Calculated properties

gas-phase reaction SnCl3(OPh) → SnCl3 + OPh by a collision-limit estimate on CCSD(T)//PBE0-D3(BJ) (remark: not checked against measurements) -> log10 of the upper limit to the high-pressure-limit rate constant (s⁻¹) at 200 °C -7.5, log10 of the upper limit to the high-pressure-limit rate constant (s⁻¹) at 300 °C -2.8, log10 of the upper limit to the high-pressure-limit rate constant (s⁻¹) at 400 °C 0.4
the gas-phase reaction RuCp2 → RuCp + Cp by a collision-limit estimate on PBE0-D3(BJ) (remark: not checked against measurements) -> log10 of the upper limit to the high-pressure-limit rate constant (s⁻¹) at 200 °C -41.5, log10 of the upper limit to the high-pressure-limit rate constant (s⁻¹) at 300 °C -30.4, log10 of the upper limit to the high-pressure-limit rate constant (s⁻¹) at 400 °C -22.6
the gas-phase reaction TaF4(NMe2) → TaF4 + NMe2 by a collision-limit estimate on ωB97M(2)//PBE0-D3(BJ) (remark: not checked against measurements) -> log10 of the upper limit to the high-pressure-limit rate constant (s⁻¹) at 200 °C -21.1, log10 of the upper limit to the high-pressure-limit rate constant (s⁻¹) at 300 °C -14.1, log10 of the upper limit to the high-pressure-limit rate constant (s⁻¹) at 400 °C -9.1
gas-phase reaction SiCl2(NCMe) → SiCl2 + MeCN, NCMe: acetonitrile by a collision-limit estimate on ωB97M-V//PBE0-D3(BJ) (remark: not checked against measurements; at the collision or kT/h limit) -> log10 of the upper limit to the high-pressure-limit rate constant (s⁻¹) at 200 °C 13.0, log10 of the upper limit to the high-pressure-limit rate constant (s⁻¹) at 300 °C 13.1